DFT results

r²SCAN+rVV10 gives Fe₅NiGa₂ (I4/mmm) a DOS near E_F (about ±0.2 eV) of 0.545 states/eV per atom, a spin polarisation near the Fermi level of -55.68 % and a largest local magnetic moment (spin contribution) of 2.677 μ_B.
HLE17 gives NbSi4C5 (P3m1) a DOS near E_F (about ±0.2 eV) of 0.302 states/eV per atom.
MS2 predicts that trigonal barium silicide (P3̄m1) (pressure: 2 GPa) has a DOS near E_F (about ±0.2 eV) of 0.278 states/eV per atom.
PBEsol predicts that TiSnTaS₆ (P3m1) has a DOS near E_F (about ±0.2 eV) of 0.322 states/eV per atom.
HSE06 predicts that CaZnGa₂Al (I4̄m2) (+1.5% equibiaxial strain in (001)) has a DOS near E_F (about ±0.2 eV) of 0.185 states/eV per atom, a strain-induced change in total energy of 3.949 meV atom⁻¹ and a ⟨σ_∥⟩ (tension positive) of 2.029 GPa.
LDA predicts that ScPd4AlGa2 (P4/mmm) has a DOS near E_F (about ±0.2 eV) of 0.438 states/eV per atom.
SG4 predicts that rock-salt zirconium(IV) carbide (Fm3̄m) (uniaxially strained by -1% along [111]) has a DOS near E_F (about ±0.2 eV) of 0.152 states/eV per atom, an avg. Fermi velocity v_F of 5.480 10⁵ m/s, a strain-induced change in total energy of 1.587 meV atom⁻¹ and a uniaxial tensile stress (negative in compression) of -3.884 GPa.
r²SCAN+SOC gives MgV₂Rh₃ (P4/mmm) a DOS near E_F (about ±0.2 eV) of 0.747 states/eV per atom, a largest local magnetic moment (spin contribution) of 1.013 μ_B and a maximum absolute site-resolved orbital moment m_orb of 0.008 μ_B.